Calculated properties

With LAK, we obtain for Sr8RuIr3 [Pm-3m, no. 221] a D(E) averaged from about 0.4 eV below to about 0.4 eV above EF of 0.702 states/eV per atom.
With BEEF-vdW, we obtain for Y2ZnIn [I4/mmm, no. 139] a D(E) averaged from about 0.4 eV below to about 0.4 eV above EF of 0.711 states/eV per atom.
With DFT (PBEsol), we obtain for NbAgCoNi3 [R3m, no. 160] a D(E) averaged from about 0.4 eV below to about 0.4 eV above EF of 0.905 states/eV per atom, a GH of 107.3 GPa, a VRH Young's modulus of 278.1 GPa, a highest phonon frequency at q = 0 for the cell used in the calculation of 408.1 cm⁻¹, an alloy formation enthalpy from the F-43m parent compounds NbAgCo4 and NbAgNi4 of 8.577 meV/atom and a Poisson's ratio νH in the Hill approximation of 0.295.
With DFT (PBEsol), we obtain for Mn2BiS [C2/m, no. 12] a D(E) averaged from about 0.4 eV below to about 0.4 eV above EF of 0.689 states/eV per atom, a spin polarization P close to the Fermi level of -22.62 % and a highest spin moment of any atom of 3.202 μ_B.